Formula; System; Method; Remark; Binding energy Eb of the hafnium 4f7/2 level with respect to the vacuum level of the surface without adsorbates (calibrated to one measured line) [eV]
hydroxylated monoclinic HfO2 (-111) facet with 2.3 terminal OH and 2.3 μ-OH groups per nm²; "surface Hf atom (bonded to 6 O, and to N of the adsorbate; 1.8 Å below the adsorbate-free surface's top heavy atom) beside intact adsorbed SiH3(NEt2), adsorbate coverage of 0.76 per nm²"; PBEsol ΔSCF on r2SCAN+rVV10 geometries; "its lab check passed, but had no case like this; its calibration, in a metal, may not carry over; less sure for a transition metal in a compound"; 21.06